First-principles data

Formula & Symmetry & Theory & Formation energy [eV per atom] \\
\hline
AgIn2Y3 & P-3m1, #164 & PET-OMAD-S (machine-learned potential) & -0.47 \\